{"formula": "Fe8Ag", "sg": "I4/mmm", "case": "-2.4% biaxial strain in the (001) plane", "xc": "EAM (force field)", "total energy per atom referenced to zero strain [meV/atom]": 8.413, "average in-plane normal stress (+ tensile, − compressive) [GPa]": -4.420}
{"formula": "Mo-Rh compound MoRh5", "sg": "Cmmm, No. 65", "xc": "DFT (r2SCAN)", "lattice parameter a [Å]": 3.825, "b-axis lattice constant [Å]": 11.38, "unit-cell parameter c [Å]": 3.848, "crystallographic density Dx [g/cm^3]": 12.10, "average nearest-neighbor distance [Å]": 2.658}